orthorhombic In2ScS4 (space group Imma, No. 74), neutral sulfur-site vacancy (V(S)) (next to 2 In and 2 Sc), 28-atom supercell, elemental reference states / HSE06 (remark: doubtful: it includes the strain energy of another functional's geometry) / energy of formation 1.58 eV
orthorhombic Ag2MgTeSe4 (space group Imma, No. 74), substitutional lithium on the magnesium site (Li(Mg)), 1 out of 4 / r²SCAN / unit cell dimension a 7.917 Å / cell parameter along the b axis 7.973 Å / unit-cell edge length c 11.30 Å / average bond length at the dopant site (6 nearest neighbors) 2.818 Å / per-atom volume change ΔV/V_0 -0.524 %
LaHCl2 (space group P63/mmc), neutral Li interstitial, 32-atom cell, from the pure elements / r2SCAN+D3(BJ) / energy of formation 0.41 eV
BaPdSeS (space group P21/m) / PET-OMat-S+D3(BJ) (machine-learned potential) / enthalpy of formation -1.22 eV atom⁻¹
hexagonal SnNi(10-10) surface (space group P6_3/mmc, No. 194), 13.6 Å thick / HSE06 / vacuum work function 4.17 eV
Sn4HfS9Se, neutral sulfur-site vacancy (V(S)) (site 9 of 9) in a sheet, 30-site supercell / HSE06 / E_vac − E_CBM 5.02 eV
rhombohedral Ni3Fe4(11-20) surface (space group R3m, No. 160), 6.2 Å thick / LDA (remark: doubtful: it includes the strain energy of another functional's geometry) / surface energy 3.23 J/m2
double perovskite PtCoLa2O6(010) surface, 5.8 Å thick / PBEsol / maximum local spin moment 1.823 μ_B
GaAl5P6 (space group R3), Ni substituting for Al (site 2 of 3), 1 in 20 / LDA (remark: doubtful: the moment doesn't fit the electron count, so bands are partly filled on this k-mesh) / M_tot per cell 2.502 μ_B / maximum local spin moment 0.947 μ_B
tetragonal Al6Cu3Ni2Pt (space group I4mm, No. 107), substitutional indium on the aluminum site (In(Al)) (next to 6 Al, 2 Cu, 4 Ni and 2 Pt), x_In = 16.7% / HSE06 / DOS within ~0.4 eV of E_F 0.210 states/eV per atom
orthorhombic Pb4Si4Ge3C5 (space group Imm2, No. 44) / PET-MAD-S 1.6 (machine-learned potential) / atomic volume 19.0 A^3/atom
In2Ga2S3Se (space group Cm), sheet, 2 layers / LDA (remark: doubtful) / E_vac − E_CBM 4.89 eV